Simulation summary

We ran GGA-PBEsol on a vanadium-for-Si substitution (site 4 of 4) in SiO2 in C2, #5 (x_V = 12.5%) and found that its lattice parameter a is 7.742 Å, its lattice constant b is 11.96 Å, its c is 4.956 Å, its average bond length at the dopant site (4 nearest neighbors) is 1.776 Å and its volumetric strain based on volume per atom is 2.110 %.
We ran r²SCAN on a Bi-for-Te substitution in Cs2TeOF4 in Cmcm, #63 (site fraction 1/4) and found that its lattice parameter a is 6.737 Å, its lattice constant b is 14.48 Å, its c is 7.221 Å, its avg. dopant–NN distance is 2.135 Å and its volumetric strain based on volume per atom is 0.575 %.
When a K-for-Ba substitution in ZrBa6O8 in I4/mmm, #139 (site fraction 1/12) is calculated with r²SCAN, the lattice parameter a is 7.619 Å, the c is 10.72 Å, the average bond length at the dopant site (6 nearest neighbors) is 2.805 Å and the volumetric strain based on volume per atom is -0.476 %.
When a La-for-Sr substitution in CuPdSr2As2 in P-6m2, #187 (site fraction 1/8) is calculated with r²SCAN, the lattice parameter a is 4.281 Å, the c is 8.640 Å, the average bond length at the dopant site (12 nearest neighbors) is 3.255 Å and the volumetric strain based on volume per atom is -1.006 %.
We ran GGA-PBEsol on a Ti-for-Sc substitution (12-fold site) in Sn2Sc6Si in P31m, #157 (site fraction 1/18) and found that its lattice parameter a is 7.624 Å, its c is 3.842 Å, its average bond length at the dopant site (12 nearest neighbors) is 3.076 Å and its volumetric strain based on volume per atom is -1.176 %.
We ran r²SCAN on an Al-for-Zn substitution (3-fold site) in Zn5Y2Si in P2_1/m, #11 (site fraction 1/20) and found that its lattice parameter a is 4.235 Å, its lattice constant b is 8.720 Å, its c is 8.117 Å, its average bond length at the dopant site (3 nearest neighbors) is 2.511 Å and its volumetric strain based on volume per atom is 0.215 %.
When a Li-for-Zr substitution in ZrS in P4/nmm, #129 (x_Li = 6.25%) is calculated with r²SCAN, the lattice parameter a is 3.612 Å, the c is 5.510 Å, the average bond length at the dopant site (6 nearest neighbors) is 2.590 Å and the volumetric strain based on volume per atom is -0.154 %.
When Ca substituting for Lu in LuScCu2O2Se2 in P4mm (1 in 4) is calculated with r²SCAN, the lattice parameter a is 3.768 Å, the c is 8.778 Å, the average bond length at the dopant site (4 nearest neighbors) is 2.312 Å and the volumetric strain based on volume per atom is 2.003 %.
We ran HSE on S substituting for Br (site 2 of 2) in Cs4HClBr2 in P2/m (1 in 8) and found that its lattice parameter a is 8.603 Å, its lattice constant b is 5.014 Å, its c is 8.721 Å, its average bond length at the dopant site (6 nearest neighbors) is 3.643 Å and its volumetric strain based on volume per atom is -0.238 %.
When MgZnS2 in Pmn21 is calculated with HSE, the lattice parameter a is 3.924 Å, the lattice constant b is 6.829 Å, the c is 6.362 Å, the calculated density is 2.996 g cm⁻³, the nearest-neighbor distance averaged over all atoms is 2.374 Å and the separation of the closest pair of atoms is 2.351 Å.
When an Ag-for-Zn substitution in ZnCuPtSr in R3m, #160 (site fraction 1/8) is calculated with r²SCAN, the lattice parameter a is 4.367 Å, the c is 15.67 Å, the average bond length at the dopant site (6 nearest neighbors) is 2.620 Å and the volumetric strain based on volume per atom is 0.663 %.
When CuYO2 in C2/m, #12 is calculated with HSE, the lattice parameter a is 3.522 Å, the c is 17.12 Å, the calculated density is 4.997 g cm⁻³, the nearest-neighbor distance averaged over all atoms is 1.938 Å and the average distance from Y to its 6 nearest neighbors is 2.278 Å.
We ran r²SCAN on an O-for-P substitution (site 2 of 6) in Mo3WP6As2 in Cm, #8 (site fraction 1/18) and found that its lattice parameter a is 11.25 Å, its lattice constant b is 3.184 Å, its c is 10.13 Å, its average bond length at the dopant site (5 nearest neighbors) is 2.341 Å and its volumetric strain based on volume per atom is -1.234 %.
We ran r²SCAN on Pb substituting for Ga in TaV2Ga in P4/mmm (1 in 8) and found that its lattice parameter a is 3.222 Å, its c is 5.793 Å, its average bond length at the dopant site (14 nearest neighbors) is 2.911 Å and its volumetric strain based on volume per atom is 1.946 %.
When ZnNb13Ba2O18 in Fmm2, #42 is calculated with r²SCAN, the lattice parameter a is 8.324 Å, the lattice constant b is 8.443 Å and the c is 24.92 Å.
When a Tl-for-Hg substitution in AlHgSCl in P3m1, #156 (site fraction 1/9) is calculated with r²SCAN+D3(BJ), the lattice parameter a is 3.584 Å, the c is 9.191 Å, the average bond length at the dopant site (12 nearest neighbors) is 3.705 Å and the volumetric strain based on volume per atom is -1.178 %.
We ran r²SCAN on Si5Ge4Sn in C2, #5 and found that its lattice parameter a is 12.57 Å, its lattice constant b is 5.641 Å and its c is 8.908 Å.
When a Cd-for-Ag substitution in Zn7Ag2 in P-31m, #162 (site fraction 1/6) is calculated with r²SCAN, the lattice parameter a is 4.865 Å, the c is 6.613 Å, the average bond length at the dopant site (12 nearest neighbors) is 2.821 Å and the volumetric strain based on volume per atom is 1.410 %.
When SnIn3 in I4/mmm, #139 is calculated with r²SCAN, the lattice parameter a is 4.734 Å and the c is 9.506 Å.
We ran r²SCAN on an In-for-Mo substitution (site 1 of 3) in Mo5V3N8 in P-6m2, #187 (x_In = 6.67%) and found that its lattice parameter a is 2.822 Å, its c is 22.22 Å, its average bond length at the dopant site (6 nearest neighbors) is 2.269 Å and its volumetric strain based on volume per atom is 1.045 %.
When a Pd-for-Ni substitution (9-fold site) in a sheet of Ni2TaTe3 (site fraction 1/12) is calculated with r²SCAN, the lattice parameter a is 3.710 Å, the lattice constant b is 10.77 Å, the height difference Δz between the highest and lowest atoms is 3.961 Å, the average bond length at the dopant site (9 nearest neighbors) is 2.697 Å and the ΔA_atom/A_atom is 0.730 %.
We ran r²SCAN on Sc6As2P3S in P-1 and found that its lattice parameter a is 3.784 Å, its lattice constant b is 7.581 Å and its c is 8.464 Å.
We ran r²SCAN on Nb substituting for Hf in HfSb in P213 (1 in 16) and found that its lattice parameter a is 5.599 Å, its average bond length at the dopant site (13 nearest neighbors) is 3.184 Å and its volumetric strain based on volume per atom is -0.621 %.
When Y5Si3 (P63/mcm) is measured, a = 8.403, c = 6.303 Å (Mn5Si3 type). We ran GGA-PBEsol on Mn5Si3-type Y5Si3 and found that its lattice parameter a is 8.374 Å and its c is 6.288 Å.